Simulation summary

| Compound | Symmetry | Functional | Formation energy referenced to the P2/m phases of K₂CaSnO₄ and Rb₂CaSnO₄ [meV per atom] |
|---|---|---|---|
| RbKCaSnO4 | P2/m | mBEEF | -13.08 |